A C atom (in C11H20O2; bonded to H and 2 C) of reacted 2,2,6,6-tetramethyl-3,5-heptanedione (enol) (turned into C12H23O2 (with CH3 from the slab, on Si)) on amorphous SiO2 with 4.1 Si-CH3 per nm² (coverage 0.34 per nm²) was studied in r²SCAN on r²SCAN+rVV10 geometries (remark: one small patch, and a learned potential made the glass; other products may be lower), where its ground-state q_Bader(C) equals -0.02 e, its Q_Bader of C (final state, incl. core-hole charge) equals -1.23 e and its adsorbate Bader electron gain in the core-hole state (overstates charge transfer) equals 0.17.
Within r²SCAN on r²SCAN+rVV10 geometries, a C atom (bonded to 3 H and N; one of 3 alike) of intact adsorbed NMe3 on Ru(0001), with a quarter layer of O in hcp hollows (2×2) (coverage 0.99 per nm²) is found to have a ground-state q_Bader(C) of 0.25 e, a Q_Bader of C (final state, incl. core-hole charge) of -0.81 e and an adsorbate Bader electron gain in the core-hole state (overstates charge transfer) of 0.30.